Simulation summary

InGaZnO4 (amorphous, quench rate = 3 K/ps), O atom (bonded to 1 Ga and 3 Zn; 2.84 Å from the defect) at an O vacancy holding one H (charge -1; as H on metal; the missing O was bonded to 1 Ga and 3 Zn; nearest metals Zn at 2.0 Å, Ga at 2.0 Å, In at 2.1 Å, Zn at 2.8 Å and Ga at 2.9 Å) by r2SCAN (remark: not checked against measurements; a learned potential made the glass; metals trap two of the electrons, and in HSE06 such forms are almost never as stable as charge +1; without the cell's charged background, about 0.2 eV higher per unit of positive charge; with the core hole its sign may differ) -> initial-state O 1s binding energy relative to the average for oxygen in the defect-free film 0.07 eV, initial-state O 1s core-level binding energy shift relative to the same atom in the defect-free structure -0.05 eV